Within r2SCAN, orthorhombic HfSnO4 (space group Pnc2, #30) is found to have a mean electron effective mass of 0.46 electron masses.